Calculated properties

compound	symmetry	functional	result
olivine LiNiPO₄	-	RPBE	enthalpy of formation -1.72 eV/atom
spinel Sn₃N₄	Fd-3m	HSEsol	single-crystal elastic constant C33 311 GPa; single-crystal elastic constant C44 150 GPa; single-crystal elastic constant C66 150 GPa
Ru3 Sn7	Im-3m	r2SCAN+D3	enthalpy of formation -0.20 eV/atom
O11 Pr2 Te4	C2/c	vdW-DF3-opt2	a-axis lattice constant 12.710 Å; b 5.242 Å; cell parameter along the c axis 16.338 Å; β 106.43 deg